{"compound": "NiGaAtO6", "space_group": "P-31c", "method": "r2SCAN+U", "in-plane (ab) hole effective mass [m0]": 7.7, "effective mass of holes in the c direction [m0]": 1.6}
{"compound": "Br2GeLi6O4", "space_group": "F-43m", "method": "r²SCAN", "electron effective mass [m0]": 0.48}
{"compound": "IrMgPtSc", "space_group": "F-43m", "method": "r²SCAN", "D(EF) with spin-orbit interaction [per eV per atom]": 0.19, "atomization energy per atom with SOC [eV atom⁻¹]": 5.25}
{"compound": "BiC2PZr4", "space_group": "P-6m2", "method": "r²SCAN", "free-carrier plasma frequency [eV]": 3.52, "RMS Fermi velocity [×10⁵ m/s]": 4.13, "product of resistivity and mean free path [×10⁻¹⁶ Ω m²]": 18.1, "plasma frequency along the direction where it is lowest [eV]": 1.46, "plasma frequency along the direction where it is highest [eV]": 4.19, "ρλ product along the best axis [×10⁻¹⁶ Ω m²]": 13.1}
{"compound": "IrMo5Ta6", "space_group": "Immm", "method": "r²SCAN", "elastic shear modulus [GPa]": 110, "Young modulus [GPa]": 289, "Poisson's ratio ν": 0.31, "mass per unit volume [g/cm^3]": 14.7, "modulus of hydrostatic compression [GPa]": 251, "universal anisotropic index": 0.24}
{"compound": "Cr2K3S6Sc", "space_group": "C2/m", "method": "r2SCAN shifted to the HSE06 gap", "long-wavelength limit of the optical refractive index n∞": 2.39, "electronic dielectric constant": 5.70, "n at 589 nm": 2.58, "long-wavelength Δn": 0.211, "birefringence at a wavelength of 589 nm": 0.308, "Vd": 7.8}
{"compound": "In2MnO6Tl", "space_group": "P1", "method": "r2SCAN+U", "electron effective mass [m0]": 0.25}
{"compound": "Ge6PtYb2", "space_group": "Amm2", "method": "r²SCAN", "occupation n_4s per Ge atom": 1.3, "occupied Ge 4s band center relative to the Fermi level [eV]": -8.55, "occupation n_4p per Ge atom": 2.6, "occupied Ge 4p band center relative to the Fermi level [eV]": -3.32}
{"compound": "C4H8Br4O2Sn", "space_group": "Pbcn", "method": "r2SCAN+rVV10", "effective electron mass in the a direction [m0]": 0.49, "effective electron mass in the c direction [m0]": 0.70, "electron effective mass along [010] [m0]": 4.6}
{"compound": "MgZn2Ga3", "space_group": "R-3m", "method": "r²SCAN", "mean Mg Bader volume [Å3]": 6.8, "mean Zn Bader volume [Å3]": 15.6, "mean Ga Bader volume [Å3]": 22.1}
{"compound": "Ba2O6OsTl", "space_group": "C2/m", "method": "r²SCAN", "magnetic moment [Bohr magnetons per atom]": 0.00}
{"compound": "AuNiSr3", "space_group": "C2/m", "method": "r²SCAN", "Ni–Ni nearest-neighbor distance [Å]": 2.24, "nearest-neighbour Sr–Ni distance [Å]": 2.88, "Au–Au nearest-neighbor distance [Å]": 3.08, "nearest-neighbour Sr–Au distance [Å]": 3.21}
{"compound": "CaH4Li2", "space_group": "I41/amd", "method": "r²SCAN", "density-of-states mass of conduction electrons [m0]": 0.53, "effective density of states for electrons at room temperature [cm⁻³]": 9.7e+18, "spacing of the two lowest CBs [eV]": 1.66, "hole effective mass mh* [m0]": 1.3, "hole DOS mass mdh [m0]": 3.4, "effective density of states in the valence band at room temperature [cm⁻³]": 1.6e+20}
{"compound": "Hf3NbAl8", "space_group": "R3m", "method": "r²SCAN", "density of states at the Fermi level [per eV per atom]": 0.43}
{"compound": "GaKO12P4", "space_group": "C2/m", "method": "HSE", "theoretical band gap [eV]": 6.80}
{"compound": "O14Rb3V5", "space_group": "P31m", "method": "r²SCAN", "ratio of bulk modulus to shear modulus": 1.89, "longitudinal wave velocity [km/s]": 4.50, "shear-wave speed cs [km/s]": 2.51, "average sound velocity [km/s]": 2.79, "θ_Debye [K]": 331, "minimum phonon thermal conductivity [W m-1 K-1]": 0.84}